| Formula | Symmetry | Theory | Shear modulus [GPa] | Young's modulus [GPa] |
|---|---|---|---|---|
| IrVO4 (iridium vanadium oxide) | I41md, No. 109 | r2SCAN+U | 94 | 252 |
| CuNi4O5 (copper nickel oxide) | Cmcm, No. 63 | r2SCAN+U | 71 | 190 |
| Zn5As2S10 | C222, No. 21 | r2SCAN | 23 | 58 |
| Sr6Ge3N4 | Ccce, No. 68 | PBEsol | 20 | 53 |
| Mo2O3(PO4)2 | Fmm2, No. 42 | r2SCAN+U | 26 | 70 |
| ordered In0.5Al0.5Te | R3m, No. 160 | r2SCAN+rVV10 | 15 | 38 |
| Tl2Ti2O7 (thallium titanium oxide) | C2/m, No. 12 | r2SCAN | 31 | 85 |
| Cs2ReN3 (cesium rhenium nitride) | Cc, No. 9 | r2SCAN | 10 | 28 |
| ErWB4 (erbium tungsten boride) | Pbam, No. 55 | r2SCAN | 208 | 483 |
| RbCuHfS3 (rubidium copper hafnium sulfide) | Cmcm, No. 63 | r2SCAN+rVV10 | 33 | 80 |
| Zn2Pt2SnO8 (zinc platinum tin oxide) | P43212, No. 96 | r2SCAN | 47 | 127 |
| molybdic anhydride (MoO3) | Pbcm, No. 57 | r2SCAN+U | 45 | 92 |